Y4N2Br3Cl3 (Cm) by GGA-PBEsol => hole conductivity effective mass (directional harmonic mean) 2.582 m₀, ΔE_mix vs. C2/m Y2NCl3 and C2/m Y2NBr3 0.406 meV atom⁻¹
Ag4TeSe3S2 (Cm) by HSE => computed energy band gap 0.0 eV
Hf2Zr7 (P-62m) by PET-OMat-S (machine-learned potential) => modulus of rigidity (Hill average) 30.95 GPa, VRH-averaged elastic modulus E 83.38 GPa, C11 146.4 GPa, C12 74.15 GPa, C13 54.13 GPa, C33 160.1 GPa
gamma-dinickel orthosilicate, N replacing O, 1 out of 16 by GGA-PBEsol => M_tot per cell 15 Bohr magnetons, largest on-site spin moment 1.572 Bohr magnetons